Q: What does HSE06+D3(BJ) give for TiSnPtSe6 (R3)?
A: The calculated smallest direct gap is 1.177 eV.

Q: What does evGW0@r²SCAN give for Ge2Sb2Se5 (Cm) (uniaxially strained by +1.5% along [100])?
A: The calculated smallest direct gap is 0.224 eV.

Q: What does HSE06+D3 give for C6H5FN2 (P-1)?
A: The calculated smallest direct gap is 4.720 eV.

Q: What does DD-RSH-CAM give for CsNa2PO4 (I-42m) (in the CsNa2VO4 lattice)?
A: The calculated smallest direct gap is 8.076 eV.

Task: estimate the HSE06 result for Zn3STe2 (P1).
Answer: calculated smallest direct gap 1.414 eV

Task: estimate the HSE06 result for ScZrTaO6 (P4_2nm).
Answer: calculated smallest direct gap 5.045 eV

Q: What does TPSSh give for AgCd2AlTe4 (I-42m)?
A: The calculated smallest direct gap is 1.642 eV.

Q: What does TPSS give for Mg2AsP7 (P1)?
A: The calculated smallest direct gap is 0.699 eV.